First-principles data

- amorphous InGaZnO<sub>4</sub> cooled from the melt at 3 K/ps, O atom (of a hydroxyl; neighbours In at 2.12 Å (which has 6 O), In at 2.14 Å (6 O); H at 0.980 Å; 0.98 Å from the defect) at interstitial H (charge +1; as a hydroxyl; nearest metals Ga at 2.5 Å, Ga at 2.5 Å, In at 2.7 Å, In at 2.7 Å and In at 3.0 Å), 1 eV broadening, energies calibrated against the measured ZnO peak: r2SCAN with half a core hole (remark: such values missed their lab check; a learned potential made the glass) oxygen K-edge XAS onset (0.25 Mb cross-section threshold) 533.58 eV, intensity-weighted mean energy of the O K-edge absorption (528–548 eV) 540.08 eV, energy of the 1st of 2 peaks in the oxygen K-edge X-ray absorption spectrum 535.1 eV, position of the 2nd of 2 oxygen K-edge absorption peaks 539.8 eV
- amorphous In-Ga-Zn oxide (In:Ga:Zn = 1:2:1), O atom (neighbours Ga at 1.85 Å (which has 4 O), Zn at 1.95 Å (4 O), In at 2.09 Å (4 O); 3.35 Å from the defect) at an O vacancy (charge 0; the missing O was bonded to 1 In, 2 Ga and 1 Zn; nearest metals Ga at 1.6 Å, In at 1.6 Å, Zn at 1.9 Å, Ga at 3.2 Å and Ga at 3.2 Å), 1 eV broadening, energy scale calibrated to ZnO's measured peak: r2SCAN with a full core hole (remark: such values missed their lab check; a learned potential made the glass; includes a lasting rearrangement of the glass) oxygen K-edge XAS onset (0.25 Mb cross-section threshold) 532.01 eV, intensity-weighted mean energy of the O K-edge absorption (528–548 eV) 538.40 eV, O K-edge XAS peak position (only peak) 536.3 eV
- amorphous phase of In-Ga-Zn-O with 1:3:2 cation stoichiometry, O atom (neighbours Ga at 1.85 Å (which has 4 O), In at 2.14 Å (4 O), Zn at 2.14 Å (4 O), Zn at 2.16 Å (5 O); 2.4 Å from the defect) at an O vacancy (charge +2; the missing O was bonded to 1 In, 1 Ga and 2 Zn; nearest metals In at 2.4 Å, Zn at 2.5 Å, Zn at 2.8 Å, Ga at 3.0 Å and Ga at 3.3 Å), 1 eV broadening, energies calibrated against the measured ZnO peak: r2SCAN with half a core hole (remark: such values missed their lab check; a learned potential made the glass) oxygen K-edge XAS onset (0.25 Mb cross-section threshold) 532.15 eV, intensity-weighted mean energy of the O K-edge absorption (528–548 eV) 538.62 eV, energy of the 1st of 4 peaks in the oxygen K-edge X-ray absorption spectrum 534.4 eV, position of the 2nd of 4 oxygen K-edge absorption peaks 536.5 eV, energy position of peak 3 of 4 in the O K-edge absorption spectrum 543.3 eV, location of the 4th of 4 maxima in the O K-edge absorption cross-section 546.5 eV
- amorphous phase of In-Ga-Zn-O with 1:3:6 cation stoichiometry, O atom (neighbours Zn at 1.88 Å (which has 4 O), Zn at 1.99 Å (4 O), Zn at 2.03 Å (4 O), Zn at 2.09 Å (4 O); 3.8 Å from the defect) at an O vacancy (charge 0; the missing O was bonded to 2 Ga and 2 Zn; nearest metals Ga at 1.4 Å, Ga at 1.6 Å, Zn at 2.1 Å, Zn at 2.5 Å and Zn at 3.3 Å), 1 eV broadening, energies calibrated against the measured ZnO peak: r2SCAN with a full core hole (remark: such values missed their lab check; a learned potential made the glass) oxygen K-edge XAS onset (0.25 Mb cross-section threshold) 532.02 eV, intensity-weighted mean energy of the O K-edge absorption (528–548 eV) 538.57 eV, energy of the 1st of 3 peaks in the oxygen K-edge X-ray absorption spectrum 534.6 eV, position of the 2nd of 3 oxygen K-edge absorption peaks 536.8 eV, energy position of peak 3 of 3 in the O K-edge absorption spectrum 542.4 eV
- amorphous In-Ga-Zn oxide (In:Ga:Zn = 1:1:4), O atom (neighbours Zn at 1.93 Å (which has 4 O), Zn at 1.94 Å (4 O), Zn at 1.97 Å (4 O), Zn at 2.08 Å (5 O)), defect-free, quenched sample 1, 1 eV broadening, energy scale calibrated to ZnO's measured peak: LAK with a full core hole on r2SCAN geometries (remark: such values missed their lab check; a learned potential made the glass) oxygen K-edge XAS onset (0.25 Mb cross-section threshold) 532.19 eV, intensity-weighted mean energy of the O K-edge absorption (528–548 eV) 538.72 eV, energy of the 1st of 4 peaks in the oxygen K-edge X-ray absorption spectrum 533.9 eV, position of the 2nd of 4 oxygen K-edge absorption peaks 535.4 eV, energy position of peak 3 of 4 in the O K-edge absorption spectrum 545.1 eV, location of the 4th of 4 maxima in the O K-edge absorption cross-section 547.1 eV
- amorphous phase of In-Ga-Zn-O with 2:1:1 cation stoichiometry, O atom (neighbours In at 2.02 Å (which has 5 O), In at 2.14 Å (6 O), In at 2.14 Å (6 O)), quenched sample no. 2, free of defects, convolved with a 1 eV broadening function, energies calibrated on the observed peak of ZnO: r2SCAN with a full core hole (remark: such values missed their lab check; a learned potential made the glass) oxygen K-edge XAS onset (0.25 Mb cross-section threshold) 530.93 eV, intensity-weighted mean energy of the O K-edge absorption (528–548 eV) 538.13 eV, energy of the 1st of 5 peaks in the oxygen K-edge X-ray absorption spectrum 533.1 eV, position of the 2nd of 5 oxygen K-edge absorption peaks 535.2 eV, energy position of peak 3 of 5 in the O K-edge absorption spectrum 537.4 eV, location of the 4th of 5 maxima in the O K-edge absorption cross-section 543.6 eV
- amorphous oxide of In and Zn in the atomic ratio 1:1, O atom (neighbours Zn at 2.04 Å (which has 4 O), In at 2.15 Å (6 O), In at 2.18 Å (6 O), In at 2.41 Å (6 O)), quenched sample no. 4, free of defects, convolved with a 1 eV broadening function, energies calibrated on the observed peak of ZnO: LAK with a full core hole on r2SCAN geometries (remark: such values missed their lab check; a learned potential made the glass) oxygen K-edge XAS onset (0.25 Mb cross-section threshold) 531.67 eV, intensity-weighted mean energy of the O K-edge absorption (528–548 eV) 537.85 eV, energy of the 1st of 2 peaks in the oxygen K-edge X-ray absorption spectrum 534.3 eV, position of the 2nd of 2 oxygen K-edge absorption peaks 538.8 eV
- amorphous phase of In-Ga-Zn-O with 1:1:2 cation stoichiometry, O atom (neighbours Zn at 1.94 Å (which has 3 O), Zn at 1.96 Å (4 O), Zn at 2.11 Å (4 O), Zn at 2.26 Å (4 O); 2.72 Å from the defect) at an O vacancy (charge 0; the missing O was bonded to 1 In, 1 Ga and 2 Zn; nearest metals Ga at 1.7 Å, Zn at 1.7 Å, In at 1.8 Å, Zn at 2.3 Å and In at 3.4 Å), 1 eV broadening, energies calibrated against the measured ZnO peak: r2SCAN with half a core hole (remark: such values missed their lab check; a learned potential made the glass) oxygen K-edge XAS onset (0.25 Mb cross-section threshold) 531.72 eV, intensity-weighted mean energy of the O K-edge absorption (528–548 eV) 538.30 eV, energy of the 1st of 3 peaks in the oxygen K-edge X-ray absorption spectrum 535.2 eV, position of the 2nd of 3 oxygen K-edge absorption peaks 537.3 eV, energy position of peak 3 of 3 in the O K-edge absorption spectrum 542.7 eV
- amorphous In-Ga oxide (In:Ga = 3:1), O atom (neighbours In at 2.13 Å (which has 7 O), In at 2.14 Å (5 O), In at 2.16 Å (6 O), In at 2.32 Å (6 O)), defect-free, quenched sample 1, 1 eV broadening, energy scale calibrated to ZnO's measured peak: r2SCAN with half a core hole (remark: such values missed their lab check; a learned potential made the glass) oxygen K-edge XAS onset (0.25 Mb cross-section threshold) 531.61 eV, intensity-weighted mean energy of the O K-edge absorption (528–548 eV) 538.48 eV, energy of the 1st of 2 peaks in the oxygen K-edge X-ray absorption spectrum 533.6 eV, position of the 2nd of 2 oxygen K-edge absorption peaks 537.8 eV
- amorphous phase of In-Ga-Zn-O with 3:1:2 cation stoichiometry, O atom (neighbours In at 2.06 Å (which has 4 O), In at 2.07 Å (5 O), In at 2.17 Å (5 O); 2.08 Å from the defect) at an O vacancy (charge +2; the missing O was bonded to 2 In and 1 Ga; nearest metals In at 2.3 Å, In at 2.4 Å, Ga at 2.6 Å, Zn at 3.4 Å and Ga at 3.5 Å), 1 eV broadening, energies calibrated against the measured ZnO peak: r2SCAN with half a core hole (remark: such values missed their lab check; a learned potential made the glass) oxygen K-edge XAS onset (0.25 Mb cross-section threshold) 530.36 eV, intensity-weighted mean energy of the O K-edge absorption (528–548 eV) 538.35 eV, energy of the 1st of 3 peaks in the oxygen K-edge X-ray absorption spectrum 533.4 eV, position of the 2nd of 3 oxygen K-edge absorption peaks 536.0 eV, energy position of peak 3 of 3 in the O K-edge absorption spectrum 540.7 eV
- amorphous phase of In-Ga-Zn-O with 5:1:6 cation stoichiometry, O atom (neighbours Zn at 1.93 Å (which has 4 O), Zn at 1.94 Å (5 O), Zn at 1.94 Å (4 O), Zn at 2.10 Å (5 O)), quenched sample no. 1, free of defects, convolved with a 1 eV broadening function, energies calibrated on the observed peak of ZnO: r2SCAN with half a core hole (remark: such values missed their lab check; a learned potential made the glass) oxygen K-edge XAS onset (0.25 Mb cross-section threshold) 532.45 eV, intensity-weighted mean energy of the O K-edge absorption (528–548 eV) 538.90 eV, energy of the 1st of 3 peaks in the oxygen K-edge X-ray absorption spectrum 535.3 eV, position of the 2nd of 3 oxygen K-edge absorption peaks 537.6 eV, energy position of peak 3 of 3 in the O K-edge absorption spectrum 541.8 eV
- In<sub>2</sub>O<sub>3</sub> in the amorphous state, O atom (of a hydroxyl; neighbours In at 2.27 Å (which has 6 O), In at 2.33 Å (6 O); H at 0.978 Å; 0.98 Å from the defect) at interstitial H (charge +1; as a hydroxyl; nearest metals In at 2.6 Å, In at 2.8 Å, In at 2.9 Å, In at 3.2 Å and In at 3.3 Å), 1 eV broadening, energies calibrated against the measured ZnO peak: r2SCAN with half a core hole (remark: such values missed their lab check; a learned potential made the glass) oxygen K-edge XAS onset (0.25 Mb cross-section threshold) 532.91 eV, intensity-weighted mean energy of the O K-edge absorption (528–548 eV) 539.02 eV, energy of the 1st of 2 peaks in the oxygen K-edge X-ray absorption spectrum 536.4 eV, position of the 2nd of 2 oxygen K-edge absorption peaks 539.2 eV
- amorphous phase of In-Ga-Zn-O with 4:2:3 cation stoichiometry, O atom (neighbours Zn at 1.93 Å (which has 4 O), Zn at 2.01 Å (4 O), In at 2.17 Å (6 O), In at 2.24 Å (6 O)), quenched sample no. 1, free of defects, convolved with a 1 eV broadening function, energies calibrated on the observed peak of ZnO: LAK with a full core hole on r2SCAN geometries (remark: such values missed their lab check; a learned potential made the glass) oxygen K-edge XAS onset (0.25 Mb cross-section threshold) 531.90 eV, intensity-weighted mean energy of the O K-edge absorption (528–548 eV) 538.29 eV, energy of the 1st of 2 peaks in the oxygen K-edge X-ray absorption spectrum 534.2 eV, position of the 2nd of 2 oxygen K-edge absorption peaks 536.4 eV
- amorphous oxide of In and Ga in the atomic ratio 1:1, hydroxyl's O at interstitial H (charge +1): LAK with a full core hole on r2SCAN geometries (remark: such values missed their lab check; a learned potential made the glass; some sites include a lasting rearrangement of the glass) site-averaged O K-edge XANES onset energy (16 sites, 0.25 Mb cross-section criterion, 1 eV broadening, energy scale aligned with the measured ZnO peak) 533.41 eV, O K-edge onset (σ = 0.25 Mb, 1 eV broadening, calibrated to expt. ZnO peak, min. of 16 sites) 532.60 eV, O K-edge onset (σ = 0.25 Mb, 1 eV broadening, calibrated to expt. ZnO peak, max. of 16 sites) 534.00 eV, spread (1 s.d.) of the X-ray absorption onset at the oxygen K edge among 16 sites 0.38 eV, mean O K-edge absorption onset over the 3 sites bonded to 2 In (cross-section threshold 0.25 Mb, 1 eV broadening, calibrated to the measured ZnO peak) 532.96 eV, average O K-edge NEXAFS onset energy (5 sites each bonded to 2 In and 1 Ga, 0.25 Mb cross-section criterion, 1 eV broadening, aligned using the experimental ZnO peak) 533.73 eV
- amorphous phase of In-Ga-Zn-O with 4:1:1 cation stoichiometry, O atom (neighbours In at 2.02 Å (which has 5 O), In at 2.06 Å (6 O), In at 2.20 Å (6 O)), quenched sample no. 1, free of defects, convolved with a 1 eV broadening function, energies calibrated on the observed peak of ZnO: r2SCAN with half a core hole (remark: such values missed their lab check; a learned potential made the glass) oxygen K-edge XAS onset (0.25 Mb cross-section threshold) 530.85 eV, intensity-weighted mean energy of the O K-edge absorption (528–548 eV) 538.46 eV, energy of the 1st of 2 peaks in the oxygen K-edge X-ray absorption spectrum 533.0 eV, position of the 2nd of 2 oxygen K-edge absorption peaks 540.1 eV
- amorphous phase of In-Ga-Zn-O with 5:1:3 cation stoichiometry, O atom (of a hydroxyl; neighbours In at 2.21 Å (which has 6 O), In at 2.33 Å (6 O), In at 2.44 Å (5 O); H at 1.005 Å; 1.01 Å from the defect) at interstitial H (charge +1; as a hydroxyl; nearest metals In at 2.5 Å, In at 2.6 Å, In at 2.7 Å, In at 2.7 Å and In at 3.0 Å), 1 eV broadening, energies calibrated against the measured ZnO peak: r2SCAN with half a core hole (remark: such values missed their lab check; a learned potential made the glass) oxygen K-edge XAS onset (0.25 Mb cross-section threshold) 532.54 eV, intensity-weighted mean energy of the O K-edge absorption (528–548 eV) 539.35 eV, energy of the 1st of 2 peaks in the oxygen K-edge X-ray absorption spectrum 534.2 eV, position of the 2nd of 2 oxygen K-edge absorption peaks 539.5 eV
- amorphous phase of In-Ga-Zn-O with 2:1:2 cation stoichiometry, O atom (neighbours In at 2.09 Å (which has 5 O), In at 2.12 Å (4 O), In at 2.23 Å (6 O), In at 2.47 Å (7 O); 2.52 Å from the defect) at an O vacancy (charge 0; the missing O was bonded to 3 In; nearest metals In at 1.8 Å, In at 1.9 Å, In at 2.5 Å, In at 3.2 Å and Zn at 3.5 Å), 1 eV broadening, energies calibrated against the measured ZnO peak: r2SCAN with half a core hole (remark: such values missed their lab check; a learned potential made the glass) oxygen K-edge XAS onset (0.25 Mb cross-section threshold) 531.02 eV, intensity-weighted mean energy of the O K-edge absorption (528–548 eV) 538.15 eV, energy of the 1st of 3 peaks in the oxygen K-edge X-ray absorption spectrum 533.7 eV, position of the 2nd of 3 oxygen K-edge absorption peaks 538.5 eV, energy position of peak 3 of 3 in the O K-edge absorption spectrum 542.9 eV